{"formula": "η′-Cu₆Sn₅ (001)/zinc-blende AlSb (110) interface", "xc": "r²SCAN+rVV10 with HSE06 band edges", "remark": "this method failed a lab check: a barrier's change between two metals on one substrate", "electron injection barrier [eV]": 1.10, "hole injection barrier [eV]": 0.46}
{"formula": "Fe (110) on a Ca-terminated orthorhombic perovskite-structured CaSnO₃ (010) substrate", "xc": "r²SCAN+rVV10 with HSE06 band edges", "electron injection barrier [eV]": 0.36}
{"formula": "Nb₃Ge in contact with In₂AsP (001)", "xc": "r²SCAN with HSE06 band edges", "remark": "this method failed its lab check", "electron injection barrier [eV]": 0.10, "hole injection barrier [eV]": 0.65}
{"formula": "SrVO₃ in contact with β-Ga₂O₃ (100)", "xc": "r²SCAN with HSE06 band edges", "remark": "this method failed its lab check", "electron injection barrier [eV]": 0.93, "hole injection barrier [eV]": 3.25}
{"formula": "cubic LaMg₂ (100)/cubic AlP (100) interface", "xc": "r²SCAN+rVV10 with HSE06 band edges", "remark": "this method failed a lab check: a barrier's change between two metals on one substrate", "electron injection barrier [eV]": 0.56, "hole injection barrier [eV]": 1.70}
{"formula": "cubic Fe (100)/MoSi2-type OsAl₂ (001) interface", "xc": "r²SCAN+rVV10 with HSE06 band edges", "remark": "this method failed a lab check: a barrier's change between two metals on one substrate", "electron injection barrier [eV]": 0.39, "hole injection barrier [eV]": 0.65}
{"formula": "VSi₂ in contact with Si (100), with interfacial S", "xc": "r²SCAN with HSE06 band edges", "remark": "this method failed its lab check", "electron injection barrier [eV]": 0.52, "hole injection barrier [eV]": 0.60}
{"formula": "α-Pt₂Si (112)/tetragonal ZnSiAs₂ (101) interface", "xc": "r²SCAN+rVV10 with HSE06 band edges", "remark": "this method failed a lab check: a barrier's change between two metals on one substrate", "electron injection barrier [eV]": 1.22, "hole injection barrier [eV]": 0.47}